| Formula | Symmetry | System | Method | Surface energy [J/m²] |
|---|---|---|---|---|
| Ta2WMo6 | C2/m, no. 12 | (100) slab, film 12.2 angstroms in thickness | GGA-PBEsol | 3.40 |